First-principles data

formula, symmetry, system, theory, remark, result
clean Mo(110), -, "reaction GaMe3 → GaMe2* + Me* (GaMe3 = trimethylgallium) at a full inhibitor layer of (dimethylamino)trimethylsilane (bound by SiMe3(NMe2) → SiC5H14N* + ½ H2; 2.0 per nm²), surface cell area 1.54 nm², p = 10 Pa", transition-state theory on r2SCAN+rVV10, "not checked against measurements; from a constrained structure, not a true saddle; the inhibitors move aside, over an unknown barrier; the top may be a constrained point on the way into the layer; with estimated vibrations", "Arrhenius activation energy of the reaction from the adsorbed state (250 °C) 0.05 eV; log10 of the prefactor of the reaction from the adsorbed state in s⁻¹ (250 °C) 12.1; log10 of the rate constant of the reaction from the adsorbed state in s⁻¹ (250 °C) 11.6; log10 of the reverse rate constant in s⁻¹ (250 °C) -1.1; log10 of the forward rate per site in s⁻¹, ignoring the reverse reaction (250 °C) 3.0"
"In-Ga-Zn oxide (amorphous, 4:2:3 metal atomic ratio)", -, "O atom (bonded to 2 In and 2 Zn; 2.93 Å from the defect) at an O vacancy (charge 0; the missing O was bonded to 3 In and 1 Zn; nearest metals Zn at 1.8 Å, In at 2.1 Å, In at 2.6 Å, In at 2.7 Å and Ga at 3.1 Å)", LAK on r2SCAN geometries, "such values missed their lab check; a learned potential made the glass; the sign means little, as η is near 1", quadrupole coupling C_Q of ¹⁷O -1.30 MHz
CHOH on Si-terminated NiSi2(111), -, -, rev-vdW-DF2, this method missed its lab check, "formation energy (against CH4(g), H2O(g) and H2(g)) 1.93 eV"
monoclinic HfO2(010) between Pt(111) electrodes, -, mean line of the regular Pt atoms inside the electrode in a stack, PBEsol on r2SCAN geometries, one small model of the interface, standard deviation over atoms of the initial-state Pt 4f shift 0.04 eV
IGZO (InGaZnO4), "P2/m, monoclinic", "substitutional manganese on the gallium site (MnGa), cation-ordered supercell, global-minimum configuration found per charge state", r2SCAN, the supercell may bias an open shell's anisotropy; not checked against measurements, "lowest principal value of the elastic dipole (positive if it expands the crystal) (charge +1, Fermi level at the valence band top) -1.6 eV; middle principal value of the elastic dipole (positive if it expands the crystal) (charge +1, Fermi level at the valence band top) 1.2 eV; highest principal value of the elastic dipole (positive if it expands the crystal) (charge +1, Fermi level at the valence band top) 2.2 eV"
gaseous MoO2(OEt), -, name: ethoxodioxomolybdenum, r2SCAN-D4//ωB97X-D3(BJ), not checked against measurements, vertical ionization energy 8.66 eV; adiabatic ionization energy 8.35 eV; vertical electron affinity 1.35 eV; adiabatic electron affinity 1.58 eV; anion vertical detachment energy 1.64 eV
ruthenium aluminide (RuAl), "Pm-3m, cubic", under isotropic tensile stress, r2SCAN, "run without spin, though a magnetic state lies lower at the highest stress", volume change (at 0.8% mean linear strain) 2.4 %; volume change (at 2% mean linear strain) 6.1 %; volume change (at 4% mean linear strain) 12.5 %; volume change (at 6% mean linear strain) 19.1 %; volume change (at 8% mean linear strain) 26.0 %; volume change (at 10% mean linear strain) 33.1 %
precomplex for the vapor-phase addition of MoCl5 to cyclic OSiH2OSiH2OSiH2 forming Mo(OSiH2OSiH2OSiH2Cl)Cl4, -, doublet; second reactant: a molecular model of a siloxane ring of three Si; surface modeled: silica, PBE0-D3(BJ)//ωB97X-D3(BJ), not checked against measurements, enthalpy at 298 K relative to the separated reactants -40.3 kJ/mol
hydroxylated (0001) surface of α-Al2O3 with a bridging OH coverage of 15.3 per nm², -, "ordered monolayer of the silanetriol C8H20O3Si (O-H* + R-Si(OH)3 → O-Si(OH)2R* + H2O, R = octyl), molecules packed at 5.11 per nm², 1 to a cell", rev-vdW-DF2, this kind of calculation missed its lab check; such changes were mostly too negative; the silanes aren't cross-linked, "change in work function on coating (the step in the vacuum level, with no band bending) 0.98 eV"
gas-phase dissociation V(NMe2)3⁺ → V(NMe2)2 + NMe2⁺, -, -, ωB97M-V//ωB97X-D3(BJ), "not checked against measurements; a ground state's spin is unsure; the ion is taken intact, though it has a lower isomer", dissociation energy at 0 K 5.81 eV
solid Al(C2H6Te)Cl3 (C2H6Te has SMILES C[Te]C), -, "molecular crystal, space group Pbcm, 4 formula units per primitive cell", r2SCAN-D4//rev-vdW-DF2, "the same calculation in rev-vdW-DF2 missed its lab check on differences between like compounds; melting and decomposition are ignored; this method overstates metal-organics' vapor pressures, on average over tenfold", log10 of the vapor pressure in Pa (25 °C) 0.4; log10 of the vapor pressure in Pa (50 °C) 1.6; log10 of the vapor pressure in Pa (100 °C) 3.5; log10 of the vapor pressure in Pa (150 °C) 5.0; sublimation temperature at a vapor pressure of 1 Torr 336 K
a-In-Zn-O (cation ratio In:Zn = 5:1), -, "O atom (bonded to 3 In; 1.34 Å from the defect) at interstitial H (charge -1; as a hydroxyl; nearest metals In at 2.7 Å, In at 2.8 Å, In at 2.8 Å, In at 2.8 Å and In at 2.9 Å)", r2SCAN, "not checked against measurements; a learned potential made the glass; metals trap two of the electrons, and in HSE06 such forms are almost never as stable as charge +1; includes a lasting rearrangement of the glass; without the cell's charged background, about 0.2 eV higher per unit of positive charge; with the core hole its sign may differ", initial-state O 1s binding-energy shift (relative to its element's mean in the defect-free film) 0.08 eV; initial-state O 1s binding-energy shift (relative to the same atom without the defect) 0.31 eV
the reaction Si3H8* + Cl* → SiH3SiH2SiH2* + HCl* on Si-terminated Mo3Si(110), -, -, harmonic transition-state theory on r2SCAN+rVV10//rev-vdW-DF2, the same calculation in rev-vdW-DF2 missed its lab check on barriers; an adsorbate has partly split, "log10 of the backward rate constant in s⁻¹ (300 °C, per site at unit coverages) 8.6"
silicon-I, -, "substitutional indium impurity (InSi), charge state -1, free-carrier scattering neglected, defect concentration 1 × 10²⁰ cm⁻³, T = 300 K, RTA", r2SCAN + T-matrix and Boltzmann transport, this method missed its lab check on dopants that give free carriers, phonon frequency (below which 50% of the heat is carried) 1.7 THz; phonon mean free path (below which 50% of the heat is carried) 510 nm
surface reaction CH2CHC* + O* ⟶ CHCHC* + OH* on the Ir(211) slab, -, -, r2SCAN+rVV10//rev-vdW-DF2, not checked against measurements, reaction energy (each species adsorbed separately) -0.44 eV
gas-phase dissociation Hf(SiMe3)(OMe)3⁺ → Hf(SiMe3)(OMe)2 + OCH3⁺ (rearranged), -, -, ωB97M-V//ωB97X-D3(BJ), not checked against measurements, dissociation energy at 0 K 5.60 eV
porous organosilicate glass (SiCOH) with two methyl groups to three Si (modelled as Si27C18O45H54), -, "one CO2 molecule, at one cell's bottleneck, centred 2.25 Å from the nearest atom of the undisturbed glass, closest contact O to H 2.63 Å", r2SCAN on r2SCAN+rVV10 geometries, "not checked against measurements; the glass is a bond-switching model; the gas only turns or shifts at the saddle; the top is approximate, as no saddle converged", "barrier to permeation (highest point of the easiest path through the glass, relative to the free gas) -0.04 eV; barrier to diffusion (highest point of the easiest path through the glass, relative to the lowest site) 0.19 eV"
antiparallel bilayer of MoSi2N4 in AbBcBbA CbBaBbC stacking, -, "anion positions in capital letters, lowest atomic plane first", LDA, not checked against measurements, calculated band gap 1.71 eV
gas-phase dissociative electron attachment e⁻ + norbornadiene → C7H7⁻ (SMILES C1=CC2C=C[C]1C2) + H, -, "parent molecule: bicyclo[2.2.1]hepta-2,5-diene", PBE0-D3(BJ)//ωB97X-D3(BJ), not checked against measurements, thermochemical threshold energy at 0 K 4.00 eV
reaction RuCp2* + O* → Ru(cyclo[CCHCHCHCH])(Cp)* + OH* on Ru(10-11), -, -, RPBE//rev-vdW-DF2, this method puts whole depositions too far uphill, reaction energy (each species adsorbed separately) -1.64 eV
amorphous In-Ga-Zn oxide (In:Ga:Zn = 1:4:1), -, "Ga atom (neighbours O at 1.85, 1.86 and 1.88 Å; nearest metal Ga at 2.92 Å; 1.64 Å from the defect) with the most spin in its sphere at an O vacancy (charge +1; the missing O was bonded to 3 Ga; nearest metals Ga at 1.6 Å, Ga at 1.8 Å, Ga at 2.4 Å, Ga at 3.6 Å and Ga at 3.7 Å)", HSE06 on r2SCAN geometries, a learned potential made the glass; this form is never the stable one in HSE06, net s spin on the atom (in its PAW sphere) 0.072 electrons; net p spin on the atom (in its PAW sphere) 0.091 electrons; net d spin on the atom (in its PAW sphere) 0.014 electrons
amorphous HfO2 film surface carrying 6.7 fluorine atoms per nm², -, "ligand transfer F* + BCl3 → Cl* + BFCl2, which hands Cl to a top Hf atom (originally bonded to 5 F and 1 O), periodic surface cell, 1.19 nm² in area", ωB97M-V//r2SCAN+rVV10, "r2SCAN+rVV10 missed its lab check on barriers; a higher saddle may lie on the way; a lower path may exist; much of the barrier may be the way back from a partly reacted state; one patch of a glass that a learned potential made; the barrier may be largely the molecule's release from another site; the surface is metastable, as it has a lower form", activation barrier (from the adsorbed state) 1.19 eV; transition-state energy (relative to the separated reactants) -0.17 eV; reverse barrier (from the adsorbed products) 0.61 eV
ZrO2 in the polar orthorhombic Pca2_1 phase, -, "film orientation (001), biaxial strain -3%, domain state: single, tensor axes: 1 = long axis, 3 = P direction from the fluorite reference", r2SCAN+rVV10, -, clamped-ion elastic constant C33 441 GPa
"AlN(0001) fully covered by NH2 and NH3 in a 3:1 ratio, one per top Al site", -, "trichloro(cyclopentadienyl)hafnium adsorbed, surface cell area 1.00 nm², p = 10 Pa", transition-state theory on ωB97M-V//r2SCAN+rVV10, not checked against measurements; the polar slab has an unscreened field, "log10 of the equilibrium fractional coverage by the intact molecule, ignoring reactions (250 °C) -7.2"
m-HfO2(001) between two TaC(001) contacts, -, model's 39 Ta atoms bonded to six C in the electrode in a stack, PBEsol on r2SCAN geometries, atoms' shifts narrowly missed their lab check; one small model of the interface, mean initial-state Ta 4f binding-energy shift (relative to the mean line inside the electrode) -0.03 eV; lowest initial-state Ta 4f binding-energy shift (relative to the mean line inside the electrode) -0.11 eV; highest initial-state Ta 4f binding-energy shift (relative to the mean line inside the electrode) 0.09 eV
aqueous cleavage of the Si-O bond of Si(OH)F2-OSiH3 (a cluster model of SiO2) by water (helped by acetic acid), -, "microsolvated by 3 extra waters, 1 mol/L etchant, associative route", ωB97M-V/SMD//B3LYP-D4, this method missed its lab check, "Gibbs energy barrier at 25 °C (largest rise from the reactants or any minimum reached first) 39.6 kJ/mol; log10 of the Eyring rate per bond in s⁻¹ (25 °C, 1 mol/L of etchant) 5.8; log10 of the second-order Eyring rate constant per bond in L mol⁻¹ s⁻¹ (25 °C, dilute limit) 5.8"
the gas-phase dissociative electron attachment e⁻ + BCl2(OiPr) → BCl(OiPr) + Cl⁻, -, -, B2GP-PLYP-D3(BJ)//ωB97X-D3(BJ), not checked against measurements, thermochemical threshold energy at 0 K 1.56 eV
"aniline adsorbed on bare cubic TaN(100), distorted", -, "non-dissociative adsorption, θ = 0.65 nm⁻²", RPA@PBEsol//r2SCAN+rVV10, "not checked against measurements; the program warned about an electronic state; the thin slab distorts; the surface is metastable, as it has a lower form", adsorption energy (negative if bound) -2.00 eV
"In-Ga-Zn oxide (amorphous, 2:1:2 metal atomic ratio)", -, "O atom (bonded to 2 Ga and 2 Zn; 3.02 Å from the defect) at an O vacancy (charge 0; the missing O was bonded to 3 In and 1 Ga; nearest metals Ga at 1.6 Å, In at 1.9 Å, In at 2.4 Å, In at 2.4 Å and Ga at 3.5 Å)", r2SCAN, such values missed their lab check; a learned potential made the glass, quadrupole coupling C_Q of ¹⁷O 2.49 MHz; field-gradient asymmetry η 0.26
Al(CH2CHCH2)(ads) → Al(ads) + CH2CHCH2(ads) on IrAl(110) with mixed Al/Ir termination, -, -, RPBE//rev-vdW-DF2, this method puts whole depositions too far uphill, reaction energy (each species adsorbed separately) -0.08 eV
cluster of 3 Ti atoms on a 4H-SiC(0001) surface whose top-layer Si atoms are each terminated by a single H, -, "lowest-energy isomer located, incl. any surface reaction", rev-vdW-DF2, "the same calculation in r2SCAN+rVV10 missed its lab check; it reacts with the surface, and a lower structure may well be missing", binding energy per atom against isolated adatoms (positive if bound) 2.36 eV; energy per atom relative to the bulk metal 1.20 eV; binding energy per atom against free atoms (positive if bound) 4.19 eV
"β-Ga2O3(001) slab in vacuum (6 cation layers, bulk space group C2/m)", -, "2 HCl adsorbed per side per 37 Å², (2×1) surface unit cell, indices of the 12.2 × 3.0 × 5.8 Å bulk cell", one-shot HSE06 on r2SCAN+rVV10 orbitals and geometries, not checked against measurements; sensitive to the arrangement of H, "change in ionisation energy from the bare film (from the bulk band edge, mean of both faces) -1.56 eV"